{"compound": "single oxygen vacancy with an added NH unit near the amorphous La2O3/amorphous SiO2 heterointerface", "system": "0.5 Å into the a-La2O3 from interface 1", "method": "DFT (r2SCAN)", "remark": "one site in one model; not checked against measurements", "passivation reaction energy (negative if exothermic) exchanging atoms with N2 molecules and H2 molecules (Fermi level at mid-gap of amorphous La2O3) [eV]": -2.72, "passivation reaction energy (negative if exothermic) from NH3, releasing H2 (Fermi level at mid-gap of amorphous La2O3) [eV]": -1.73}